Q: What does r2SCAN+D3(BJ)-ATM give for a neutral Al vacancy (site 2 of 5) in GaAl5P2As4 [P3m1] (48-atom cell) (remark: doubtful: the moment doesn't fit the electron count, so bands are partly filled on this k-mesh)?
A: The total magnetic moment per cell is 1.222 μ_B and the maximum spin magnetic moment on a single atom is 0.307 μ_B.

Q: What does r2SCAN give for an O-on-N substitution in Zr₄AlN₂ [Cmcm] (sublattice concentration 1/8)?
A: The density of states N(E) averaged over approximately E_F ± 0.4 eV is 0.409 states/eV per atom.